Computed values

compound; space group; system; functional; E_vac − E_CBM [eV]
SnSiO4 (100); I-4, #82; film 5.3 angstroms in thickness; DFT (PBE); 5.2